Simulation summary

Crystal	Symmetry	Method	Remark	Result	expt.
MgCdZnSe3	P63mc	PET-OMAD-S (machine-learned potential)	-	G_Hill 16.72 GPa; Hill-averaged Young's modulus 45.22 GPa; single-crystal elastic constant C11 73.90 GPa; single-crystal elastic constant C12 43.01 GPa; single-crystal elastic constant C13 33.34 GPa; single-crystal elastic constant C33 92.99 GPa	-
HfNbWAl₉	Fmm2	PET-OMAD-S (machine-learned potential)	-	G_Hill 74.74 GPa; Hill-averaged Young's modulus 185.8 GPa; VRH Poisson's ratio 0.243; isotropic aggregate V_P 5.982 km/s; aggregate shear-wave velocity V_S 3.485 km/s; Θ_D (elastic) 459.7 K	-
Pb4Se2STe	Cmmm	GFN1-xTB (tight binding)	-	G_Hill 49.49 GPa; Hill-averaged Young's modulus 127.8 GPa; largest normal-mode wavenumber at the simulation cell's Brillouin-zone center 233.1 cm-1; VRH Poisson's ratio 0.291; isotropic aggregate V_P 4.297 km/s; aggregate shear-wave velocity V_S 2.332 km/s	-
CuAl	Pmma	PET-OMAD-S (machine-learned potential)	-	G_Hill 39.36 GPa; Hill-averaged Young's modulus 106.1 GPa; largest normal-mode wavenumber at the simulation cell's Brillouin-zone center 317.0 cm-1; VRH Poisson's ratio 0.348; isotropic aggregate V_P 5.397 km/s; aggregate shear-wave velocity V_S 2.604 km/s	CuAl (body-centred orthorhombic): Young's modulus 138 GPa
Y₂AlN₃	P-3m1	PET-MAD-S 1.6 (machine-learned potential)	-	G_Hill 86.64 GPa; Hill-averaged Young's modulus 223.5 GPa; single-crystal elastic constant C11 297.8 GPa; single-crystal elastic constant C12 136.9 GPa; single-crystal elastic constant C13 89.76 GPa; single-crystal elastic constant C33 365.4 GPa	-
Sn₂Ge₇Si	P1	PBEsol	-	G_Hill 41.04 GPa; Hill-averaged Young's modulus 100.9 GPa; largest normal-mode wavenumber at the simulation cell's Brillouin-zone center 366.6 cm-1; alloy formation enthalpy from the I-4 parent compounds Ge₉Si and Sn₉Si 20.04 meV per atom; VRH Poisson's ratio 0.229; empirical-model Hv 6.197 GPa	-
Cd₂HgSSe₂	P1	Stillinger-Weber (force field)	-	G_Hill 29.22 GPa; Hill-averaged Young's modulus 74.66 GPa; largest normal-mode wavenumber at the simulation cell's Brillouin-zone center 352.8 cm-1; alloy formation enthalpy from the Cc parent compounds Cd₃SSe₂ and Hg₃SSe₂ 0.985 meV per atom; VRH Poisson's ratio 0.278; isotropic aggregate V_P 3.867 km/s	-
Al₃GaGeO₈	Cm	PBEsol	-	G_Hill 90.92 GPa; Hill-averaged Young's modulus 232.8 GPa; largest normal-mode wavenumber at the simulation cell's Brillouin-zone center 865.0 cm-1; alloy formation enthalpy from the C2/m parent compounds Ga₄GeO₈ and Al₄GeO₈ 10.97 meV per atom; VRH Poisson's ratio 0.281; isotropic aggregate V_P 8.255 km/s	-
ZrNbAl4	F-43m	PET-OMat-S (machine-learned potential)	-	G_Hill 86.43 GPa; Hill-averaged Young's modulus 209.0 GPa; single-crystal elastic constant C11 240.3 GPa; single-crystal elastic constant C12 59.44 GPa; single-crystal elastic constant C44 83.87 GPa; VRH Poisson's ratio 0.209	-
Sr2ZnAs2	P3m1	PET-OMat-S (machine-learned potential)	-	G_Hill 16.77 GPa; Hill-averaged Young's modulus 42.64 GPa; single-crystal elastic constant C11 68.75 GPa; single-crystal elastic constant C12 22.81 GPa; single-crystal elastic constant C13 14.25 GPa; single-crystal elastic constant C33 46.48 GPa	-
In2Ga2AlSb5	I-4m2	PET-OMat-S (machine-learned potential)	-	G_Hill 22.38 GPa; Hill-averaged Young's modulus 56.88 GPa; single-crystal elastic constant C11 74.85 GPa; single-crystal elastic constant C12 17.56 GPa; single-crystal elastic constant C13 31.89 GPa; single-crystal elastic constant C33 60.21 GPa	-
Sc₂ZrO	Cmmm	SevenNet-0 (machine-learned potential)	doubtful: it relaxed to a cell whose proportions differ from the given one's by over 8%	G_Hill 27.24 GPa; Hill-averaged Young's modulus 76.78 GPa; VRH Poisson's ratio 0.409; isotropic aggregate V_P 6.241 km/s; aggregate shear-wave velocity V_S 2.443 km/s; Θ_D (elastic) 315.0 K	-